{"compound": "GaIn3N4", "space_group": "P-43m", "method": "PBE", "lattice constant a [Å]": 4.922}
{"compound": "TaVSe5", "space_group": "Pm", "method": "PBE+D3(BJ)", "lattice constant a [Å]": 6.401, "lattice constant b [Å]": 3.762, "lattice constant c [Å]": 8.476, "density [g/cm³]": 5.408, "mean distance to the nearest neighbour [Å]": 2.315, "mean distance from Ta to its 5 nearest neighbours [Å]": 2.521}
{"compound": "monoclinic Mg₃Zn₅O₈", "space_group": "Cm", "system": "Al substituting for Zn (site 4 of 4), 1 out of 10", "method": "r2SCAN", "lattice constant a [Å]": 10.34, "lattice constant b [Å]": 6.503, "lattice constant c [Å]": 5.626, "mean distance from the doped site to its 4 nearest neighbours [Å]": 1.796, "change in volume per atom [%]": 0.073}
{"compound": "trigonal Cd₃Hg₃S₂Se₄", "space_group": "P3m1", "system": "P substituting for Se (site 2 of 4), 1 out of 12", "method": "r2SCAN", "lattice constant a [Å]": 4.280, "lattice constant c [Å]": 21.07, "mean distance from the doped site to its 4 nearest neighbours [Å]": 2.477, "change in volume per atom [%]": -0.943}
{"compound": "trigonal Cd₃ZnSe₂Te₂", "space_group": "P3m1", "method": "r2SCAN", "lattice constant a [Å]": 4.398, "lattice constant c [Å]": 14.51}
{"compound": "HfZrTi2O8", "space_group": "Imm2", "method": "PBEsol", "lattice constant a [Å]": 6.663, "lattice constant b [Å]": 6.679, "lattice constant c [Å]": 6.168, "density [g/cm³]": 5.970, "mean distance to the nearest neighbour [Å]": 1.965, "mean distance from Ti to its 6 nearest neighbours [Å]": 1.975}
{"compound": "NiCu₄", "system": "(001) surface slab, film thickness ~11 Å, {311}-oriented with respect to the parent cubic axes", "method": "PBE", "lattice constant a [Å]": 2.551, "lattice constant b [Å]": 8.449, "mean distance to the nearest neighbour [Å]": 2.493, "height between the outermost atoms [Å]": 9.551}
{"compound": "MoSe₂", "system": "two-dimensional structure", "method": "PBEsol", "lattice constant a [Å]": 3.268, "height between the outermost atoms [Å]": 3.326}
{"compound": "C16 Zr2Ni", "space_group": "I4/mcm", "system": "Ag substituting for Ni, 12.5% Ag", "method": "PBE", "lattice constant a [Å]": 6.569, "lattice constant c [Å]": 5.239, "mean distance from the doped site to its 10 nearest neighbours [Å]": 2.837, "change in volume per atom [%]": 2.108}
{"compound": "orthorhombic W₃GeSi₅", "space_group": "Fmm2", "method": "r2SCAN", "lattice constant a [Å]": 4.574, "lattice constant b [Å]": 13.72, "lattice constant c [Å]": 7.862}
{"compound": "GeSi3O8", "space_group": "C2", "system": "B substituting for Si (site 2 of 2), 1 in 6", "method": "PBEsol", "lattice constant a [Å]": 6.981, "lattice constant b [Å]": 6.940, "lattice constant c [Å]": 6.784, "mean distance from the doped site to its 4 nearest neighbours [Å]": 1.458}
{"compound": "monoclinic HfZrO₄", "space_group": "Pc", "method": "r2SCAN", "lattice constant a [Å]": 5.068, "lattice constant b [Å]": 5.042, "lattice constant c [Å]": 5.254, "density [g/cm³]": 8.254, "mean distance to the nearest neighbour [Å]": 2.061, "β of the conventional cell [°]": 90.19}